Calculations on the (11$\bar{2}$0) surface of Mo$_2$TaTi$_2$ [R$\bar{3}$m] with r2SCAN yield an adsorption energy of H by r2SCAN of -1.12 eV.